PtAl2 (space group Fm-3m), fluorite-type structure, in biaxial tension in (110), equal strains in the plane, free along its normal
functional: r2SCAN
remark: past the first instability in r2SCAN
strain energy at 4% biaxial strain: 25.3 meV/atom
strain energy at 4.5% biaxial strain: 30.9 meV/atom
strain energy at 5% biaxial strain: 36.5 meV/atom
strain energy at 5.5% biaxial strain: 42.2 meV/atom
strain energy at 6% biaxial strain: 47.5 meV/atom